monazite-type BiPO4 in P21/c, Sn on Bi's site by r2SCAN with HSE06 band edges → (-/+) CTL above the VBM 2.49 eV, (-/+) CTL below the CBM 2.84 eV
Mg3V2O8 in R-3m, V on Mg's site by HSE (remark: further charges may be stable) → (2+/3+) CTL above the VBM 0.05 eV, (2+/3+) CTL below the CBM 4.93 eV, (+/2+) CTL above the VBM 1.60 eV, (+/2+) CTL below the CBM 3.38 eV, (0/+) CTL above the VBM 3.46 eV, (0/+) CTL below the CBM 1.51 eV
Al<sub>4</sub>Ba<sub>3</sub>O<sub>9</sub> in P-1, Al monovacancy (V<sub>Al</sub>), Wyckoff site 2i, x = 0.41, y = 0.18, z = 0.81 by r2SCAN with HSE06 band edges (remark: further charges may be stable) → (+/2+) CTL above the VBM 0.66 eV, (+/2+) CTL below the CBM 4.76 eV, (0/+) CTL above the VBM 1.10 eV, (0/+) CTL below the CBM 4.32 eV, (-/0) CTL above the VBM 1.46 eV, (-/0) CTL below the CBM 3.96 eV
stannite CuInSe<sub>4</sub>Zn<sub>2</sub>, antisite Zn on the Cu sublattice (Zn<sub>Cu</sub>) by HSE → (0/+) CTL above the VBM 1.42 eV, (0/+) CTL below the CBM 0.01 eV